Simulation summary

With transition-state theory on r2SCAN+rVV10, we obtain for the reaction Si-Si + HBr → Si-Br + H-Si of one molecule with one Si-Si bond in a-SiC:H with 42 at.% H (modeled as Si40C44H60) (single representative site, bond length 2.39 Å, nearest neighbors 1 H, 2 C and 1 Si for the attacked Si and 2 C and 2 Si for the leaving Si, whose other bonds lie at 95°, 115° and 130° to the breaking bond) (remark: not checked against measurements; the glass is a bond-switching model; the highest of 2 saddles; no tunnelling or back reaction) a log₁₀(k_0/s⁻¹) at 900 °C, with the zero-point term absorbed into the prefactor k_0 of 13.1.

With transition-state theory on r2SCAN+rVV10, we obtain for the reaction Ge-O + CH3OH → Ge-OCH3 + H-O of one molecule with one Ge-O bond in amorphous GeO2 (at one 1.76 Å bond picked as typical, with the attacked Ge bonded to 4 O, and the leaving O to 2 Ge at an angle of 116° to the bond) (remark: not checked against measurements; a learned potential made the glass; the highest of 2 saddles; a higher saddle may lie on the way; no tunnelling or back reaction) a log₁₀(k_0/s⁻¹) at 25 °C, with the zero-point term absorbed into the prefactor k_0 of 14.8, a log10 of the first-order rate constant in s⁻¹ at 400 °C for a molecule adjacent to the bond of 7.2, a log10 of the reaction rate per bond in s⁻¹ at 400 °C, in equilibrium with the gas at 1 bar of -2.4, a log₁₀(k_0/s⁻¹) at 400 °C, with the zero-point term absorbed into the prefactor k_0 of 13.8, a log10 of the first-order rate constant in s⁻¹ at 900 °C for a molecule adjacent to the bond of 9.7 and a log10 of the reaction rate per bond in s⁻¹ at 900 °C, in equilibrium with the gas at 1 bar of 0.4.

With transition-state theory on r2SCAN+rVV10, we obtain for the reaction Si-O + HBr → Si-Br + H-O of one molecule with one Si-O bond in amorphous SiO2 (OH/Si = 1/6, modeled as Si36O75H6) (for one representative 1.61 Å Si–O bond, attacked Si coordinated by 4 O, leaving O by 2 Si, Si–O–Si angle 156°) (remark: not checked against measurements; the glass is a bond-switching model; no tunnelling or back reaction) a log₁₀(k_0/s⁻¹) at 900 °C, with the zero-point term absorbed into the prefactor k_0 of 11.7.

With transition-state theory on r2SCAN+rVV10, we obtain for the reaction Se-Se + HF → Se-F + H-Se of one molecule with one Se-Se bond in As2Se3 glass (at a representative 2.33 Å bond whose attacked Se binds 1 Se and 1 As and whose leaving Se binds 1 Se and 1 As at 103° to the bond) (remark: not checked against measurements; a learned potential made the glass; the highest of 2 saddles; no tunnelling or back reaction) a log₁₀(k_0/s⁻¹) at 900 °C, with the zero-point term absorbed into the prefactor k_0 of 12.6.

With transition-state theory on r2SCAN+rVV10, we obtain for the reaction La-O + CH3OH → La-OCH3 + H-O of one molecule with one La-O bond in La2Si2O7 glass (one scissile bond of 2.16 Å chosen for a low-energy transition state and product, 6 O around the attacked La, 3 La around the leaving O at 127° and 138° to the scissile bond) (remark: not checked against measurements; a learned potential made the glass; other bonds change too; the attacked bond doesn't fully break; the starting state may be no true minimum; no tunnelling or back reaction) a log₁₀(k_0/s⁻¹) at 25 °C, with the zero-point term absorbed into the prefactor k_0 of 13.8, a log₁₀(k_0/s⁻¹) at 400 °C, with the zero-point term absorbed into the prefactor k_0 of 12.9 and a log₁₀(k_0/s⁻¹) at 900 °C, with the zero-point term absorbed into the prefactor k_0 of 12.6.

With transition-state theory on r2SCAN+rVV10, we obtain for the reaction Zn-O + NH3 → Zn-NH2 + H-O of one molecule with one Zn-O bond in ZnSnO3 glass (at one 1.96 Å bond picked for a low product, with the attacked Zn bonded to 4 O, and the leaving O to 3 Zn and 1 Sn at angles of 98°, 109° and 148° to the bond) (remark: not checked against measurements; a learned potential made the glass; other bonds change too; includes the molecule's move from another atom, where it may react more easily; the attacked bond doesn't fully break; no tunnelling or back reaction) a log₁₀(k_0/s⁻¹) at 25 °C, with the zero-point term absorbed into the prefactor k_0 of 14.4, a log₁₀(k_0/s⁻¹) at 400 °C, with the zero-point term absorbed into the prefactor k_0 of 13.4 and a log₁₀(k_0/s⁻¹) at 900 °C, with the zero-point term absorbed into the prefactor k_0 of 13.1.

Calculations on the reaction W-O + HCl → W-Cl + H-O of one molecule with one W-O bond in WO3 glass (for one representative 1.93 Å W–O bond, attacked W coordinated by 6 O, leaving O by 2 W, W–O–W angle 109°) with transition-state theory on r2SCAN+rVV10 (remark: not checked against measurements; a learned potential made the glass; its cells are open ones, with large voids; the attacked bond doesn't fully break; no tunnelling or back reaction) yield a log₁₀(k_0/s⁻¹) at 25 °C, with the zero-point term absorbed into the prefactor k_0 of 12.3, a log₁₀(k_0/s⁻¹) at 400 °C, with the zero-point term absorbed into the prefactor k_0 of 11.8 and a log₁₀(k_0/s⁻¹) at 900 °C, with the zero-point term absorbed into the prefactor k_0 of 11.7.

With transition-state theory on r2SCAN+rVV10, we obtain for the reaction S-S + H2O → S-OH + H-S of one molecule with one S-S bond in GeS2 glass (at a representative 2.02 Å bond whose attacked S binds 1 S and 1 Ge and whose leaving S binds 1 S and 1 Ge at 105° to the bond) (remark: not checked against measurements; a learned potential made the glass; the highest of 2 saddles; no tunnelling or back reaction) a log₁₀(k_0/s⁻¹) at 900 °C, with the zero-point term absorbed into the prefactor k_0 of 12.1.

Calculations on the reaction Si-C + HBr → Si-Br + H-C of one molecule with one Si-C bond in amorphous SiOCN with 11 at.% H (Si40O40N18C10H14 model) (one 2.03 Å Si–C bond chosen for a low transition state, attacked Si bonded to 1 O, 1 N and 2 C, leaving C bonded to 4 Si at 99°, 115° and 116° to the bond) with transition-state theory on r2SCAN+rVV10 (remark: not checked against measurements; the glass is a bond-switching model; the highest of 2 saddles; no tunnelling or back reaction) yield a log₁₀(k_0/s⁻¹) at 25 °C, with the zero-point term absorbed into the prefactor k_0 of 13.3, a log10 of the first-order rate constant in s⁻¹ at 400 °C for a molecule adjacent to the bond of 3.2, a log10 of the reaction rate per bond in s⁻¹ at 400 °C, in equilibrium with the gas at 1 bar of 0.0, a log₁₀(k_0/s⁻¹) at 400 °C, with the zero-point term absorbed into the prefactor k_0 of 12.8, a log10 of the first-order rate constant in s⁻¹ at 900 °C for a molecule adjacent to the bond of 7.1 and a log10 of the reaction rate per bond in s⁻¹ at 900 °C, in equilibrium with the gas at 1 bar of 2.5.

Calculations on the reaction Si-O + H2 → Si-H + H-O of one molecule with one Si-O bond in low-density amorphous SiO2 (for one representative 1.61 Å Si–O bond, attacked Si coordinated by 4 O, leaving O by 2 Si, Si–O–Si angle 125°) with transition-state theory on r2SCAN+rVV10 (remark: not checked against measurements; the glass is a bond-switching model; leaves out any barrier to the bond's final parting; no tunnelling or back reaction) yield a log₁₀(k_0/s⁻¹) at 900 °C, with the zero-point term absorbed into the prefactor k_0 of 11.0.

With transition-state theory on r2SCAN+rVV10, we obtain for the reaction Si-O + H2 → Si-H + H-O of one molecule with one Si-O bond in borosilicate glass with four B to 15 Si (modelled as Si30B8O72) (at one 1.63 Å bond picked for a low transition state and for a low product, with the attacked Si bonded to 4 O, and the leaving O to 1 B and 1 Si at an angle of 137° to the bond) (remark: not checked against measurements; the glass is a bond-switching model; no tunnelling or back reaction) a log₁₀(k_0/s⁻¹) at 900 °C, with the zero-point term absorbed into the prefactor k_0 of 11.8.

Calculations on the reaction Si-O + H2 → Si-H + H-O of one molecule with one Si-O bond in amorphous Al2SiO5 (at one 1.61 Å bond picked as typical, with the attacked Si bonded to 4 O, and the leaving O to 2 Si at an angle of 144° to the bond) with transition-state theory on r2SCAN+rVV10 (remark: not checked against measurements; a learned potential made the glass; other bonds change too; no tunnelling or back reaction) yield a log₁₀(k_0/s⁻¹) at 25 °C, with the zero-point term absorbed into the prefactor k_0 of 11.7, a log₁₀(k_0/s⁻¹) at 400 °C, with the zero-point term absorbed into the prefactor k_0 of 11.6 and a log₁₀(k_0/s⁻¹) at 900 °C, with the zero-point term absorbed into the prefactor k_0 of 11.5.

Calculations on the reaction Te-O + HF → Te-F + H-O of one molecule with one Te-O bond in TeO2 glass (attack on the Te of an TeO4 unit at one 1.89 Å bond chosen for a low saddle point, leaving O shared by 2 Te with a bridging angle of 107°) with transition-state theory on r2SCAN+rVV10 (remark: not checked against measurements; a learned potential made the glass; the highest of 3 saddles; rough, as the saddle's unstable mode wasn't resolved; no tunnelling or back reaction) yield a log₁₀(k_0/s⁻¹) at 900 °C, with the zero-point term absorbed into the prefactor k_0 of 12.8.